| Compound | Space group | System | Method | r2SCAN work of adhesion to Al(111) [J/m2] | Ratio of work of adhesion to work of cohesion for the interface with Al(111) (DFT-r2SCAN) | Interface energy γ_int with the (111) face of aluminum from r²SCAN [J/m2] |
|---|---|---|---|---|---|---|
| β-ZrSi | Cmcm | partner: Al(111), face: (0 1 0) | DFT (r2SCAN) | 2.27 | 1.20 | 0.80 |